Q: What does r2SCAN+rVV10//rev-vdW-DF2 give for IrH(PF3)4 adsorbed on Si-terminated IrSi(011) (b < a < c) precovered with 5.1 Cl nm⁻² (1.57 nm² surface supercell) (remark: a rough estimate, and no saddle; the path's top lies elsewhere)?
A: The energy barrier for the molecule to penetrate the adlayer, relative to the gas phase is 0.34 eV.